Calculated properties

r2SCAN+rVV10 predicts that a Pca2_1 Hf₀.₅Zr₀.₅O₂ (001) slab in vacuum (6 cation layers) (polar axis c, Hf and Zr in alternate planes, with 2 × (O added as a peroxide) on each face per 26 Å² cell, faces named by its polarization as cut) (remark: not checked against measurements; the film left that phase as it relaxed, and what it became depends on the search) has a surface excess energy per unit area relative to the parent crystal and gaseous O₂ at 0 K, averaged over both sides of 2.188 J/m2, an energy with respect to the bulk monoclinic (P21/c) phase and isolated O₂ at 0 K of 641.1 meV per cation and a difference in vacuum energy level, positively poled face minus negatively poled face of -1.07 eV.
r2SCAN+rVV10 gives a Pca2_1 ZrO₂ (001) slab in vacuum (4 cation layers) (bulk P ∥ c, clean slab, +/− faces set by P as cut) (remark: not checked against measurements; the film left that phase as it relaxed, and what it became depends on the search) a slab energy in excess of the bulk crystal divided by the total area of both surfaces of 1.723 J/m2, a relative energy ΔE referenced to monoclinic P21/c bulk of 752.6 meV per cation and a difference in vacuum energy level, positively poled face minus negatively poled face of 0.00 eV.
r2SCAN+rVV10 gives a free-standing (011) film of 5 cation layers cut from polar orthorhombic (Pmn21) HfO2 (indexed on a 3.4 × 5.1 × 3.8 Å cell, with 4 H2O taken up on each face per 43 Å² cell, faces named by its polarization as cut) (remark: not checked against measurements; the film left that phase as it relaxed, and what it became depends on the search) a surface excess energy per unit area relative to the parent crystal and gaseous H₂O at 0 K, averaged over both sides of -0.652 J/m2 and an energy with respect to the bulk monoclinic (P21/c) phase and isolated H₂O at 0 K of -66.8 meV per cation.